Computed values

Zr$_{2}$PtNiGe$_{2}$ (P$\bar{4}$m2) was studied in DFT (PBEsol), where its hole mass (harmonic mean over directions) equals 0.489 m_e. hafnium germanate (I4$_{1}$/a) (P = 20 GPa) was studied in DFT (PBEsol) (remark: doubtful), where its hole mass (harmonic mean over directions) equals 3.254 m_e. LuAl3O6 (R3) was studied in DFT (r2SCAN), where its hole mass (harmonic mean over directions) equals 2.471 m_e. Within DFT (PBEsol), In$_{2}$Ga$_{2}$AlP$_{5}$ (R3m) is found to have a hole mass (harmonic mean over directions) of 0.237 m_e. BST50 (P4/mmm) (-1.2% [100] uniaxial strain) was studied in DFT (PBEsol) (remark: doubtful), where its hole mass (harmonic mean over directions) equals 1.160 m_e. Within DFT (PBE), ZnCdBi4Se8 (C2) is found to have a hole mass (harmonic mean over directions) of 0.384 m_e. Within DFT (LDA), MgHgSe$_{2}$ (Pm) (biaxially strained by +0.5% in the (001) plane) is found to have a hole mass (harmonic mean over directions) of 0.468 m_e. Within DFT (PBE), SrMgS$_{2}$ (R$\bar{3}$m) is found to have a hole mass (harmonic mean over directions) of 0.468 m_e.